Simulation summary

PET-OMat-S (machine-learned potential) predicts that the (11-20) surface of Hf3TiAs4 (P3m1) (3.7 Å film) has a surface energy of 0.93 J m-2.

r2SCAN meta-GGA predicts that the (110) surface of ZrNi5Al4 (P4/mmm) (4.1 Å film) has a surface energy of 1.68 J m-2.

PET-OMAD-S+D3(BJ) (machine-learned potential) predicts that the Ga2Al2NP3 (010) surface (Cm) (9.1 Å film) has a surface energy of 1.12 J m-2.

HSEsol gives the Co3Si (101) surface (I4/mcm) (4.0 Å film) (remark: doubtful: it includes the strain energy of another functional's geometry) a surface energy of 1.68 J m-2.

SOGGA gives the Cd2SnS2Se (11-20) surface (P3m1) (5.9 Å film) (remark: doubtful: it includes the strain energy of another functional's geometry) a surface energy of 0.63 J m-2.

r2SCAN meta-GGA predicts that the Sc5SeS5 (100) surface (C2/m) (10.9 Å film) has a surface energy of 1.54 J m-2.

r²SCAN+SOC predicts that the Sc2Rh3Ga (10-10) surface (P-3m1) (7.6 Å film) (remark: doubtful: it includes the strain energy of another functional's geometry) has a surface energy of 2.02 J m-2.

DFT (PBEsol) predicts that the Ti2ZnO (001) surface (Cmcm) (8.2 Å film) has a surface energy of 1.54 J m-2.

r2SCAN meta-GGA gives the TaNiB (001) surface (Cmcm) (7.6 Å film) a surface energy of 3.27 J m-2.

DFT (PBEsol) predicts that the FeCo5 (10-10) surface (P-62m) (11.1 Å film) has a surface energy of 2.85 J m-2.

MACE-MPA-0 (machine-learned potential) predicts that the BaAl2Te4 (101) surface (P4/nbm) (10.5 Å film) has a surface energy of 0.38 J m-2.

MEAM (force field) gives the (0001) surface of Co (P6/mmm) (8.0 Å film) a surface energy of 1.88 J m-2. When Co (phase not stated) is measured, the mean surface energy is 2.282 J/m² (high temperature, printed temperature unit doubtful).

MACE-MPA-0 (machine-learned potential) predicts that the MnIr2Ni6 (001) surface (P-1) (16.2 Å film) (remark: not the ground state) has a surface energy of 2.56 J m-2.

HSE06 hybrid DFT gives the ZrRuCoGa (110) surface (F-43m) (8.6 Å film) (remark: doubtful: it includes the strain energy of another functional's geometry) a surface energy of 2.42 J m-2.

SevenNet-l3i5 (machine-learned potential) predicts that the AuCuIn (110) surface (I4mm) (9.6 Å film) has a surface energy of 0.46 J m-2.

r2SCAN meta-GGA gives the CrMo3C2N2 (11-20) surface (P3m1) (5.6 Å film) a surface energy of 2.82 J m-2.

MEAM (force field) gives the NiCu5 (11-20) surface (P-3m1) (6.3 Å film) a surface energy of 1.49 J m-2.

r²SCAN+rVV10 gives the MgZnS2 (11-20) surface (P3m1) (9.7 Å film) (remark: doubtful: it includes the strain energy of another functional's geometry) a surface energy of 0.65 J m-2.

SevenNet-l3i5 (machine-learned potential) predicts that the gallium(II) oxide (010) surface (Immm) (7.9 Å film) has a surface energy of 0.31 J m-2.

HSE06 hybrid DFT predicts that the LaTa2Fe3 (110) surface (P4/mmm) (4.3 Å film) (remark: doubtful: it includes the strain energy of another functional's geometry) has a surface energy of 0.88 J m-2.

DFT (PBEsol) predicts that the Zr2Ni4InGa (10-10) surface (P-3m1) (7.2 Å film) has a surface energy of 2.31 J m-2.

DFT (PBEsol) gives the In5AsSb4 (100) surface (I-4) (5.1 Å film) a surface energy of 0.67 J m-2.

r2SCAN meta-GGA predicts that the (010) surface of RhNbO4 (P2/c) (17.1 Å film) has a surface energy of 1.61 J m-2.

r2SCAN meta-GGA gives the (001) surface of TaVB3 (Cmcm) (6.1 Å film) a surface energy of 3.32 J m-2.